Computed values

Task: estimate the r2SCAN+rVV10 result for FeP3N6 (P-62c).
Answer: theoretical density 3.32 g cm⁻³, signed distance to the hull of all other phases (positive above) 141 meV atom⁻¹, cohesive energy per atom 4.70 eV/atom and density of states at the Fermi level 0.25 per eV per atom

Task: estimate the r2SCAN+rVV10 result for MgSO3·5H2O (Cm).
Answer: net magnetic moment μ 0.00 μB per atom

Q: What does r2SCAN+U give for CuNi9O10 (P-1)?
A: The formation energy is -1.17 eV/atom.

Task: estimate the r2SCAN+U result for Cr3Nb2WO12 (I4_1md).
Answer: maximum local magnetic moment 2.46 μB, magnetic polarization J 0.60 T and FM stabilisation energy against the most favourable competing order 5 meV per magnetic atom

Q: What does r2SCAN+U give for FeScTiO5 (P2_1/c)?
A: The V/N is 11.0 Å³ per atom.

Task: estimate the r2SCAN+rVV10 result for Pr2Cd3Sb4 (Pc) (remark: 4f moments left out).
Answer: net magnetic moment μ 0.00 μB per atom

Task: estimate the r2SCAN+rVV10 result for Fe3TaSe5 (P3m1).
Answer: maximum local magnetic moment 3.18 μB, magnetic polarization J 0.05 T, magnitude of the spin polarisation P at the Fermi energy 34 % and FM stabilisation energy against the most favourable competing order -86 meV per magnetic atom

Q: What does r2SCAN+rVV10 give for Cr2SiSe5 (P2_1/m)?
A: The V/N is 22.4 Å³ per atom.

Q: What does r2SCAN+DMFT at 600 K with a fixed double counting, paramagnetic give for Li2NiN (P-3m1) (double counting: fixed, bands: r2scan, kelvin: 600)?
A: The paramagnetic DMFT band gap is 0.0 eV, the DMFT long-time local moment along one axis in the paramagnetic state, maximum over sites is 0.20 μB and the largest unscreened (instantaneous) local moment along one axis within DMFT is 1.07 μB.

Q: What does PBEsol+DMFT at 600 K with a fixed double counting, paramagnetic give for Co2Ni (P-3m1) (double counting: fixed, bands: pbesol, kelvin: 600)?
A: The paramagnetic DMFT band gap is 0.0 eV, the mass renormalisation factor within DMFT is 3.50, the DMFT electronic specific heat coefficient per formula unit is 144.3 mJ/(mol K²), the DMFT long-time local moment along one axis in the paramagnetic state, maximum over sites is 1.22 μB and the largest unscreened (instantaneous) local moment along one axis within DMFT is 1.74 μB.

Q: What does r2SCAN+rVV10 give for CmSI (R-3m)?
A: The theoretical density is 6.91 g cm⁻³, the signed distance to the hull of all other phases (positive above) is -9 meV atom⁻¹ and the cohesive energy per atom is 4.85 eV/atom.

Q: What does r2SCAN+rVV10 give for Fe3Sb2 (P2_1/m)?
A: The formation energy is 0.06 eV/atom.

Q: What does r2SCAN give for the (111) surface of BaSc2Se4 (P2/m)?
A: The ionization potential (IP) is 5.01 eV.

Q: What does r2SCAN give for the PrMn2GeSi(103) surface (I4mm)?
A: The γ_surf is 1.14 J/m².

Task: estimate the r2SCAN result for Fe2PdSn (Cmcm).
Answer: V/N 15.1 Å³ per atom

Task: estimate the r2SCAN+U result for LaCo2F7 (Cm).
Answer: theoretical density 5.28 g cm⁻³ and signed distance to the hull of all other phases (positive above) 133 meV atom⁻¹

Task: estimate the r2SCAN result for Sr2Nb2O5 (P4/mmm).
Answer: net magnetic moment μ 0.00 μB per atom

Task: estimate the r2SCAN result for TaCo3 (P6_3/mmc).
Answer: maximum local magnetic moment 0.90 μB, magnetic polarization J 0.45 T, magnitude of the spin polarisation P at the Fermi energy 93 % and FM stabilisation energy against the most favourable competing order 7 meV per magnetic atom

Task: estimate the r2SCAN+rVV10 result for Ba2SnSiAs4 (I-42m).
Answer: theoretical density 5.57 g cm⁻³ and cohesive energy per atom 3.88 eV/atom

Q: What does r2SCAN+rVV10 give for BiAuO(SO4) (C2/m)?
A: The formation energy is -1.15 eV/atom.

Q: What does r2SCAN+U give for Zn7NiO8 (Cm)?
A: The theoretical density is 5.68 g cm⁻³.

Q: What does r2SCAN give for Fe7Al8 (C2/m) (remark: the magnetic order is undecided)?
A: The net magnetic moment μ is 0.94 μB per atom.

Task: estimate the r2SCAN+rVV10 result for CdAlGeAs3 (P222_1).
Answer: V/N 24.1 Å³ per atom

Q: What does r2SCAN give for W2O3 (R-3c)?
A: The modulus of rigidity is 192.7 GPa and the Young's modulus (Y) is 481 GPa.